Simulation summary

r2SCAN+rVV10 run on P42/nmc-phase Hf0.5Zr0.5O2 whose cation sites are 12.5% Ta and whose anion sites are 6.25% N, zero external stress, random alloy modelled by one Hf14Zr14Ta4O60N4 SQS (remark: this method missed its lab check) finished: energy relative to the polar o-phase (Pca2_1) = 54.6 meV per formula unit
PBEsol run on Pbcn-phase HfO2 with Sc and Mo substituting 6.25% and 3.12% of the cations, respectively, zero external stress, random alloy modelled by one Hf29Sc2MoO64 SQS (remark: not checked against measurements) finished: energy relative to the polar o-phase (Pca2_1) = 51.6 meV per formula unit
LDA run on La-substituted Pbca Hf0.25Zr0.75O2 (antipolar orthorhombic), La/(all cations) = 12.5%, compensating O vacancy site fraction = 3.12%, zero external stress, random alloy modelled by one Zr21Hf7La4O62 SQS (remark: not checked against measurements; the polar phase is strongly distorted) finished: energy relative to the polar o-phase (Pca2_1) = 7.0 meV per formula unit
r2SCAN run on antipolar orthorhombic (Pbca) HfO2 with Sc on 12.5% of the cation sites and W on 6.25% of the cation sites, stress-free, one quasi-random Hf26Sc4W2O64 cell (remark: not checked against measurements) finished: energy relative to the polar o-phase (Pca2_1) = -7.4 meV per formula unit
PBEsol run on antipolar orthorhombic (Pbca) Hf0.75Zr0.25O2 with Ge on 3.12% of the cation sites, stress-free, one quasi-random Hf23Zr8GeO64 cell (remark: not checked against measurements) finished: energy relative to the polar o-phase (Pca2_1) = -4.7 meV per formula unit
r2SCAN+rVV10 run on monoclinic (P21/c) Hf0.5Zr0.5O2 with S on 1.56% of the anion sites, stress-free, one quasi-random Hf16Zr16O63S cell (remark: not checked against measurements) finished: energy relative to the polar o-phase (Pca2_1) = -42.3 meV per formula unit
HSE06 on r2SCAN+rVV10 geometries run on Na-doped, O-deficient tetragonal ZrO2 (P42/nmc) with Na on 6.25% of cation sites and compensating vacancies on 4.69% of O sites, zero external stress, random alloy modelled by one Zr30Na2O61 SQS (remark: the same calculation in r2SCAN+rVV10 missed its lab check) finished: energy relative to the polar o-phase (Pca2_1) = -47.2 meV per formula unit
LDA run on non-polar orthorhombic (Pbcn) Hf0.5Zr0.5O2 with Se on 6.25% of the anion sites, zero external stress, random alloy modelled by one Hf16Zr16O60Se4 SQS (remark: not checked against measurements) finished: energy relative to the polar o-phase (Pca2_1) = 58.5 meV per formula unit
HSE06 on r2SCAN+rVV10 geometries run on antipolar o-Hf0.5Zr0.5O2 (Pbca) doped with 6.25 cat.% Sc and with Cl on 3.12% of the anion sites, zero external stress, random alloy modelled by one Hf15Zr15Sc2O62Cl2 SQS (remark: not checked against measurements) finished: energy relative to the polar o-phase (Pca2_1) = -12.5 meV per formula unit
PBEsol run on Ag-doped, O-deficient tetragonal HfO2 (P42/nmc) with Ag on 6.25% of cation sites and compensating vacancies on 4.69% of O sites, zero external stress, random alloy modelled by one Hf30Ag2O61 SQS (remark: the same calculation in r2SCAN+rVV10 missed its lab check; the tetragonal cell is distorted, and is tetragonal only on average) finished: energy relative to the polar o-phase (Pca2_1) = -14.8 meV per formula unit
PBEsol run on antipolar orthorhombic Pbca Hf0.5Zr0.5O2 with cation fractions of 3.12% calcium and 3.12% tungsten, zero external stress, random alloy modelled by one Hf15Zr15CaWO64 SQS (remark: not checked against measurements) finished: energy relative to the polar o-phase (Pca2_1) = -14.5 meV per formula unit
PBEsol run on tetragonal (P42/nmc) HfO2 with La on 6.25% of the cation sites and H on 3.12% of the anion sites, stress-free, one quasi-random Hf30La2O62H2 cell (remark: the same calculation in r2SCAN+rVV10 missed its lab check; the tetragonal cell is distorted, and is tetragonal only on average) finished: energy relative to the polar o-phase (Pca2_1) = 55.3 meV per formula unit
r2SCAN run on tetragonal polymorph of ZrO2 (P42/nmc) with 3.12% of its cation sites taken by Ca and 3.12% by W, zero external stress, random alloy modelled by one Zr30CaWO64 SQS (remark: the same calculation in r2SCAN+rVV10 missed its lab check) finished: energy relative to the polar o-phase (Pca2_1) = 14.0 meV per formula unit
HSE06 on r2SCAN+rVV10 geometries run on Mg-doped, O-deficient tetragonal Hf0.25Zr0.75O2 (P42/nmc) with Mg on 6.25% of cation sites and compensating vacancies on 3.12% of O sites, zero external stress, random alloy modelled by one Zr23Hf7Mg2O62 SQS (remark: the same calculation in r2SCAN+rVV10 missed its lab check) finished: energy relative to the polar o-phase (Pca2_1) = -1.3 meV per formula unit
LDA run on monoclinic (P21/c) ZrO2 with Y on 3.12% of the cation sites and H on 1.56% of the anion sites, stress-free, one quasi-random Zr31YO63H cell (remark: not checked against measurements) finished: energy relative to the polar o-phase (Pca2_1) = -36.3 meV per formula unit
r2SCAN+rVV10 run on Ba-doped, O-deficient tetragonal Hf0.75Zr0.25O2 (P42/nmc) with Ba on 3.12% of cation sites and compensating vacancies on 1.56% of O sites, zero external stress, random alloy modelled by one Hf23Zr8BaO63 SQS (remark: this method missed its lab check; the tetragonal cell is distorted, and is tetragonal only on average) finished: energy relative to the polar o-phase (Pca2_1) = 48.3 meV per formula unit
PBEsol run on Ho-doped, O-deficient tetragonal ZrO2 (P42/nmc) with Ho on 6.25% of cation sites and compensating vacancies on 1.56% of O sites, zero external stress, random alloy modelled by one Zr30Ho2O63 SQS (remark: the same calculation in r2SCAN+rVV10 missed its lab check) finished: energy relative to the polar o-phase (Pca2_1) = -2.1 meV per formula unit
HSE06 on r2SCAN+rVV10 geometries run on antipolar o-Hf0.5Zr0.5O2 (Pbca) with 3.12% anion-site C doping compensated by V_O on 3.12% of O sites, zero external stress, random alloy modelled by one Hf16Zr16C2O60 SQS (remark: not checked against measurements) finished: energy relative to the polar o-phase (Pca2_1) = -4.1 meV per formula unit